crystal, space group, system, method, E_surf [J/m2]
Sr6BiS2ClF10, I4mm, (107) surface, r2SCAN+rVV10, 0.65
Al11BGe4Mg4N20, "P1, triclinic", (100) surface, r2SCAN, 2.04